Computed values

DFT (r2SCAN) gives stannite-type CdCu<sub>2</sub>SiTe<sub>4</sub> a net moment of 0.0 μB/atom.
DFT (r2SCAN) gives alpha-AlF<sub>3</sub> in R-3c a shear modulus of 70 GPa and a Young's modulus of 140 GPa.
hybrid DFT (HSE06) gives orthorhombic Zn<sub>2</sub>TeO<sub>5</sub> in Pna2<sub>1</sub> a calculated least direct gap of 3.13 eV.
a photodiode's simulation (drift-diffusion, with HSE06's gap and carriers and r2SCAN+rVV10's spectrum) gives monoclinic InSbSe in Pm a bandwidth-efficiency product of 0.00 GHz and a quantum efficiency at 980 nm of 0.00 %.
hybrid DFT (HSE06) gives monoclinic Zn<sub>3</sub>As<sub>2</sub>O<sub>8</sub> in P2<sub>1</sub>/c an electronic permittivity of 2.95, a lowest optical vibration at Γ of 53 cm⁻¹ and a highest vibration at Γ, with the longitudinal shift of 939 cm⁻¹.
r2SCAN, for the best-conducting or the mean polarisation predicts that tetragonal BiNbTi<sub>2</sub> in P4<sub>2</sub>/mmc (remark: above a zero of ε1 at 1.15 eV that is too damped to count) has an energy of the lowest plasmon for the best-conducting or the mean polarisation of 18.01 eV.
r2SCAN's bands fitted to HSE06's (with spin-orbit coupling) gives hexagonal InTe in P6<sub>3</sub>/mmc a band gap of the bands used, in HSE06 with spin-orbit coupling of 0.70 eV.
ensemble Monte Carlo (on r2SCAN's valleys corrected by HSE06) predicts that tetragonal GaZn<sub>2</sub>AgSe<sub>4</sub> in I-42m has a mean velocity of electrons over their first 50 nm at 100 kV/cm of 3.72 10⁷ cm/s and a drift velocity of electrons at 100 kV/cm of 0.69 10⁷ cm/s.
r2SCAN+rVV10 gives rhombohedral ordered CaSe<sub>0.75</sub>S<sub>0.25</sub> in R3m a lattice thermal conductivity along a at 300 K by the Boltzmann equation in r2SCAN of 4.99 W/(m K), a lattice thermal conductivity along b at 300 K by the Boltzmann equation in r2SCAN of 4.99 W/(m K), a lattice thermal conductivity along c at 300 K by the Boltzmann equation in r2SCAN of 2.95 W/(m K), a free path beyond which half of the heat is carried at 300 K by the Boltzmann equation in r2SCAN of 16.4 nm, a mean lattice thermal conductivity with one isotope of each element at 300 K by the Boltzmann equation in r2SCAN of 4.37 W/(m K) and a share of the heat-carrying phonons' scattering that is by four-phonon collisions at 300 K by the Boltzmann equation in r2SCAN of 12.1 %.
DFT (r2SCAN) gives hexagonal PtPrSb in P6<sub>3</sub>mc an energy of formation of -1.3 eV/atom.
Eliashberg theory (on r2SCAN's linear response, with PBEsol's spin-orbit correction) predicts that orthorhombic Sn<sub>2</sub>W in Fddd has a Sommerfeld coefficient γ in r2SCAN, with any correction for spin-orbit coupling of 3.79 mJ/(mol K²), a superconducting temperature by anisotropic Eliashberg theory in r2SCAN, with any correction for spin-orbit coupling of 0.1 K, an electron-phonon coupling λ of 0.31, a superconducting temperature by isotropic Eliashberg theory in r2SCAN, with any correction for spin-orbit coupling of 0.0 K, a product of λ and the phonons' mean square energy in r2SCAN, with any correction for spin-orbit coupling of 73 meV² and a logarithmic mean energy of the phonons that couple of 13.9 meV.
DFT (r2SCAN) gives rhombohedral Co<sub>15</sub>Fe<sub>2</sub>La<sub>2</sub> in R-3m an energy of formation of 0.0 eV/atom.
r2SCAN+rVV10 predicts that monoclinic ordered AgInSe<sub>0.5</sub>S<sub>1.5</sub> in C2 has a bulk modulus of 58 GPa.
DFT (r2SCAN) predicts that tetragonal Nb<sub>2</sub>Pr<sub>3</sub>N<sub>6</sub> in I4/mmm (remark: 4f levels left out) has a calculated band gap of 0.0 eV.
DFT (r2SCAN) predicts that tetragonal Ru<sub>2</sub>V<sub>2</sub>Ge in I4/mmm has an energy of formation of -0.4 eV/atom.
r2SCAN+rVV10 predicts that rhombohedral Na<sub>2</sub>N<sub>2</sub>F in R-3m (remark: the magnetic order is undecided) has a largest atomic moment of 0.04 μB, a magnetisation of 0.05 T and a size of the spin polarisation at Fermi level of 45 %.